Relaxed structures from a DFT study of the gas-phase protolysis RuOF4 + HBr → RuOBrF3 + HF

They can include metastable forms and fragments. Learned potentials proposed many of the starting structures.

A free molecule (1 Br, 3 F, 1 O and 1 Ru atoms, singlet), relaxed in ωB97X-D3(BJ):
6
pbc="F F F"
Ru 0.136 -0.03 0.149
Br -0.404 1.72 -1.313
F -1.432 0.419 1.017
F -0.509 -1.721 0.42
F 0.872 -0.839 -1.339
O 1.337 0.452 1.066
